Calculated properties

crystal & space group & method & calculated energy band gap [eV] \\
\hline
WS3 & P4/ncc, No. 130 & AM05 & 0.98 \\